Formula & Symmetry & System & Functional & Remark & Density of states within about 0.4 eV of the Fermi level [states/eV per atom] \\
\hline
Ga2InAs2Sb & P3m1 & arsenic-site tellurium (next to 1 Ga and 3 In), doped with 25% tellurium & LDA & - & 0.263 \\
Ru3YB2 & P6/mmm & yttrium-site lutetium, doped with 16.7% lutetium & PBEsol & - & 0.646 \\
tetragonal WSi2 & - & silicon-site gallium, doped with 25% gallium & r2SCAN & - & 0.278 \\
NiPdGeSi & Pm & - & revPBE & - & 0.290 \\
SnGeSe4 & P2/m & neutral germanium-on-tin antisite, 24-atom supercell under +1.5% (100) biaxial strain ({0001} of the parent hexagonal lattice) & LDA & - & 0.337 \\
ZrHfCN & R3m & - & PBEsol & - & 0.236 \\
NbTa2C3 & C2/m & - & r2SCAN & - & 0.301 \\
Li4Fe4PAs3 & Amm2 & - & PBEsol & - & 0.575 \\
GaAl3Se4 & I-42m & - & r2SCAN & - & 0.074 \\
ThCr2Si2-type Zn2BaAs2 & - & neutral zinc vacancy, 25 atoms per supercell & r2SCAN & doubtful & 0.285 \\
WNbO4 & P21/c & - & rSCAN & - & 0.919 \\
PtRh5B6 & R32 & - & RPBE & - & 0.233 \\